According to PBEsol, a neutral N monovacancy (V_{N}) (next to 1 Si) in zinc silicon nitride (ZnSiN₂) (R3m, No. 160) (28-atom supercell) has a theoretical largest energy gap near the Fermi level of 1.133 eV and a theoretical ε(lowest unoccupied) − ε(highest occupied) of 0.018 eV.

At the PBE+D3(BJ) level, GeSi₂N₄ (I4̄2d, No. 122) shows a theoretical largest energy gap near the Fermi level of 3.305 eV and a theoretical ε(lowest unoccupied) − ε(highest occupied) of 3.305 eV.

According to r2SCANh, a Ga dopant on a Pb site (Ga_{Pb}) (site 3 of 5) in PZT 60/40 (Pb₅Zr₃Ti₂O₁₅) (Cm, No. 8) (1 out of 5) (remark: doubtful) has a theoretical largest energy gap near the Fermi level of 1.666 eV.

At the HSEsol level, a N dopant on an O site (N_{O}) (site 2 of 2) in ScCu₂InO₄ (P3̄m1, No. 164) (x_N = 25%) (remark: doubtful) shows a theoretical largest energy gap near the Fermi level of 1.932 eV, a net spin magnetization integrated over the cell of 0.358 μ_B and a largest local magnetic moment (spin contribution) of 0.158 μ_B.

At the vdW-DF2 level, Cu substituting for Zn in Mg2CdZnO4 (P4mm) (1 in 4) shows a theoretical largest energy gap near the Fermi level of 0.436 eV and a theoretical ε(lowest unoccupied) − ε(highest occupied) of 0.100 eV.

According to PBEsol0, B substituting for Si (site 1 of 2) in HfSnSi2O8 (I-4m2) (25% B) has a theoretical largest energy gap near the Fermi level of 2.662 eV, a theoretical ε(lowest unoccupied) − ε(highest occupied) of 1.833 eV, a net spin magnetization integrated over the cell of 1 μ_B and a largest local magnetic moment (spin contribution) of 0.223 μ_B.

In experiments on unstrained ZnSe (F-43m), the band gap is 2.58 eV (298 K, direct). According to PBEsol+D3(BJ), zinc monoselenide (ZnSe) (Imm2, No. 44) (-0.75% biaxial strain in the (110) plane) has a theoretical largest energy gap near the Fermi level of 1.240 eV and a theoretical ε(lowest unoccupied) − ε(highest occupied) of 1.240 eV.

Experiment gives undoped GaP (phase not stated) a band gap of 2.25 eV (300 K, thermal band gap). At the PBEsol level, a Zn dopant on a Ga site (Zn_{Ga}) in gallium monophosphide (GaP) (P3m1, No. 156) (1 out of 18) shows a theoretical largest energy gap near the Fermi level of 1.248 eV and a theoretical ε(lowest unoccupied) − ε(highest occupied) of 0.000 eV.

According to r2SCAN, a 2D sheet of Sb₄AsTe₄Br has a theoretical largest energy gap near the Fermi level of 0.821 eV and a theoretical ε(lowest unoccupied) − ε(highest occupied) of 0.821 eV.

Measurements on La2O3 (P-3m1) find a band gap of 5.8 eV (hexagonal). At the HSE06 level, hexagonal lanthanum sesquioxide shows a theoretical largest energy gap near the Fermi level of 5.320 eV and a theoretical ε(lowest unoccupied) − ε(highest occupied) of 5.320 eV.

According to HSE06@PBE, a neutral As antisite on the In site (As_{In}) (next to 3 As and 1 P) in In₂Al₃P₂As₃ (Cm, No. 8) (30-atom supercell) has a theoretical largest energy gap near the Fermi level of 0.823 eV and a theoretical ε(lowest unoccupied) − ε(highest occupied) of 0.823 eV.

At the r2SCAN level, a neutral In antisite on the Al site (In_{Al}) (next to 4 As) in In₄Al₂As₅Sb (Cm, No. 8) (36-atom supercell) shows a theoretical largest energy gap near the Fermi level of 0.570 eV and a theoretical ε(lowest unoccupied) − ε(highest occupied) of 0.570 eV.

According to HSE06, a Mn dopant on a Li site (Mn_{Li}) in lithium hydride (LiH) (R3̄m, No. 166) (biaxial ε_∥ = -2.4% on (111), doping level 1/27) (remark: doubtful) has a theoretical largest energy gap near the Fermi level of 2.329 eV.

According to r2SCAN+D3(BJ), a Cl dopant on an O site (Cl_{O}) (next to 3 Al and 1 Mg) in MgZnAl₄O₈ (F4̄3m, No. 216) (1 out of 16) has a theoretical largest energy gap near the Fermi level of 4.674 eV and a theoretical ε(lowest unoccupied) − ε(highest occupied) of 0.000 eV.

Experiment gives Si0.5Ge0.5 (alloy, amorphous) an optical gap of 1.45 eV (film, hydrogenated a-Si,Ge:H, about 50 at.% Ge, glow discharge, Tauc plot). At the HSE06 level, SiGe (P2/m) shows a theoretical largest energy gap near the Fermi level of 1.179 eV and a theoretical ε(lowest unoccupied) − ε(highest occupied) of 1.179 eV.

At the HSE06@PBE level, GeSi3O8 (C2/m) shows a theoretical largest energy gap near the Fermi level of 5.920 eV and a theoretical ε(lowest unoccupied) − ε(highest occupied) of 5.920 eV.